Q: What does PBEsol give for the band of the Si-O stretch of O bonded to Si and W (mixed with the W-O stretch of O bonded to Si and W; one mode per cell) at the reacting site after the step O-SiMe3* + WF6 → O-WF5* + SiMe3F (earlier: SiMe3(NMe2) binds at O-H and loses NMe2 as HNMe2) on α-cristobalite SiO<sub>2</sub>(101) surface with 4.9 single silanol groups per nm² (A<sub>cell</sub> = 1.6 nm²) (remark: the product may have lower forms)?
A: The mean internuclear distance r of the bonds taking part in the stretch is 1.669 Å.